Computed values

WPb$_2$ (P6$_2$22), +2% biaxial strain parallel to (0001)
functional: DFT (PBE)
density of states within about 0.2 eV of the Fermi level: 0.626 states/eV per atom

Li$_2$BiNbSe$_6$ (P4/m), P = 1 GPa
functional: DFT (PBEsol)
density of states within about 0.2 eV of the Fermi level: 0.353 states/eV per atom

tantalum heminitride (Ta$_2$N) (I4$_1$/amd)
functional: SCAN
density of states within about 0.2 eV of the Fermi level: 0.355 states/eV per atom

HfZr (P$\bar{6}$m2), +3% biaxial strain parallel to (0001)
functional: DFT-LDA
density of states within about 0.2 eV of the Fermi level: 0.893 states/eV per atom
energy relative to the unstrained cell: 19.70 meV/atom
mean in-plane stress, positive in tension: 4.872 GPa

alpha-Sr$_2$VO$_4$ (I4/mmm)
functional: optB86b-vdW
density of states within about 0.2 eV of the Fermi level: 0.327 states/eV per atom
spin polarisation near the Fermi level: 82.68 %
largest spin moment on one atom: 0.751 μB

CoPtGeSi (Pm)
functional: DFT (PBE)
density of states within about 0.2 eV of the Fermi level: 0.227 states/eV per atom

TaWCN (Pmm2)
functional: DFT (PBE)
density of states within about 0.2 eV of the Fermi level: 0.092 states/eV per atom

WMo$_5$ (P2/m)
functional: rSCAN
density of states within about 0.2 eV of the Fermi level: 0.539 states/eV per atom